With r2SCAN+U, we obtain for tetragonal MgCoF₄ in I4₁md an occupation n_3d per Co atom of 7.1, an occupied Co 3d band center relative to the valence band maximum of -2.12 eV, an occupation n_2p per F atom of 5.8 and an occupied F 2p band center relative to the valence band maximum of -4.05 eV.
With r²SCAN, we obtain for TaNi2Au in I-4m2 a density of states at the Fermi level with spin-orbit coupling of 0.71 per eV per atom.
With r²SCAN, we obtain for monoclinic RbNiVS₃ in P2₁/m a Ni-3d N(E_F) per eV per Ni atom of 1.20, a V-3d N(E_F) per eV per V atom of 1.04 and a S-3p N(E_F) per eV per S atom of 0.36.
With r²SCAN, we obtain for orthorhombic Ba₃Al₂SnSi in Imm2 a bulk elastic modulus of 35 GPa.